We ran PBEsol + Landauer transport on H at the Σ3 (112)[1-10] symmetric tilt grain boundary in fcc Cu (interstitial, 1.6 solute atoms per nm²) (remark: the same calculation in r2SCAN missed its lab check on pure metals' clean boundaries; may not be converged) and found that its increase in resistance-area product over the clean boundary is 0.039 fΩ m², its specific resistance is 0.143 fΩ m², its mean electron reflection probability is 13.9 % and its conductance per area from the Landauer formula is 0.9714 ×10¹⁵ S/m².
When O at the asymmetric 35.4° grain boundary (1 -4 1)/(-11 -4 5) (Σ27) in bcc Mo (lowest arrangement found, 6.33 solute atoms per nm²) is calculated with r2SCAN + Landauer transport (remark: this method missed its lab check on pure metals' clean boundaries; the solute changed the boundary's structure), the increase in resistance-area product over the clean boundary is 0.283 fΩ m², the specific resistance is 1.23 fΩ m², the mean electron reflectivity seen from the (1 4̄ 1) grain is 60.3 %, the mean electron reflectivity seen from the (1̄1 4̄ 5) grain is 59.7 % and the conductance per area from the Landauer formula is 0.4883 ×10¹⁵ S/m².
When C solute at an asymmetric (10 9̄ 1̄ 7)/(5 1̄1 6 7) boundary (θ = 22°) in HCP Ru (lowest arrangement found, 1.69 solute atoms per nm²) is calculated with PBEsol + Landauer transport (remark: the same calculation in r2SCAN missed its lab check on pure metals' clean boundaries; the solute changed the boundary's structure), the increase in resistance-area product over the clean boundary is -0.021 fΩ m², the specific resistance is 0.647 fΩ m², the mean electron reflectivity seen from the (10 9̄ 1̄ 7) grain is 50.0 %, the mean electron reflectivity seen from the (5 1̄1 6 7) grain is 51.2 % and the conductance per area from the Landauer formula is 0.7814 ×10¹⁵ S/m².